Simulation summary

When the recoil ejection of H from the surface of clean Si(100)-p(2×2) buckled-dimer surface after addition of 1.7 HF per nm² (T = 0 K, cell area A = 1.18 nm², outward recoil ⊥ surface, H bound to 1 surface Si, height −0.07 Å relative to the topmost atom) is calculated with DFT-r2SCAN, the H–Si internuclear separation for the bond holding it to the surface before the recoil is applied is 1.49 Å and the initial Bader charge of the H recoil atom is -0.60 e.